Computed values

compound	space group	case	theory	remark	result
TiVIn	I4mm	-	PET-OMat-S (machine-learned potential)	-	elastic Debye temperature 299.1 K
orthorhombic Rb2PdN2O4Cl2	Cmce, No. 64	S-for-O substitution, substituted fraction x = 1/16	DFT-LDA	doubtful: it includes the strain energy of another functional's geometry	substitution energy 2.10 eV
tetragonal zirconium niobium nitride (ZrNbN)	P4/nmm, No. 129	(110) face, film 9.3 angstroms in thickness	HSE	doubtful: it includes the strain energy of another functional's geometry	surface energy 1.93 J/m2
monoclinic Ca4Rh4SnSi2GeN4	Pm, No. 6	-	HSE03	-	volume 16.6 Å³/atom
cubic intermetallic CaLaPdAu(110) surface	F-43m, No. 216	film 12.7 angstroms in thickness	rMS-RPBEl	doubtful: it includes the strain energy of another functional's geometry	surface energy 0.71 J/m2
rhombohedral chromium hafnium carbide (Cr2Hf2C3)	R3m, No. 160	-	GGA-PBEsol	doubtful	lattice constant a 3.149 Å; lattice constant c 27.49 Å
tetragonal intermetallic Y2InGaAl4	P4/mmm, No. 123	-	HSEsol	-	theoretical band gap 0.00 eV
stannite-type Cu2CdSiTe4	-	B-for-Cu substitution, substituted fraction x = 1/8	r²SCAN	doubtful: two programs disagree under PBEsol	lattice constant c 11.95 Å
monoclinic titanium tin oxide (Ti3Sn5O16)	C2, No. 5	-	HSE	-	volume 11.2 Å³/atom
monoclinic intermetallic Au2Ag7Ga2(010) surface	C2/m, No. 12	film 4.0 angstroms in thickness	HSEsol	doubtful	density of states within about 0.2 eV of the Fermi level 0.316 states/eV per atom
trigonal intermetallic Ru4Ir5Co3	P3m1, No. 156	-	SevenNet-l3i5 (machine-learned potential)	-	bulk modulus 295 GPa
triclinic hafnium zirconium palladium sulfide (HfZrPdS6)	P1, No. 1	-	GGA-PBEsol	-	volume 20.1 Å³/atom
trigonal platinum germanide (Pt2Ge)	P31m, No. 157	Ga-for-Pt substitution (11-fold site), substituted fraction x = 1/18	r²SCAN	-	lattice constant a 6.825 Å; lattice constant c 3.463 Å; mean distance from the doped site to its 11 nearest neighbours 2.785 Å; change in volume per atom 0.638 %
D022 Pd3In	-	Cu-for-Pd substitution (site 1 of 2), substituted fraction x = 1/24	r²SCAN	-	density of states within about 0.4 eV of the Fermi level 0.413 states/eV per atom
stibnite (antimony sulfide)	-	Si-for-Sb substitution (3-fold site), substituted fraction x = 1/16	r²SCAN+D3(BJ)	-	lattice constant a 11.46 Å; lattice constant b 3.821 Å; lattice constant c 11.20 Å; mean distance from the doped site to its 3 nearest neighbours 2.158 Å; change in volume per atom -0.245 %
orthorhombic indium aluminum antimonide (In2AlSb3)	Pmmn, No. 59	neutral interstitial F, 24-site supercell	DFT-LDA	-	density of states within about 0.4 eV of the Fermi level 0.371 states/eV per atom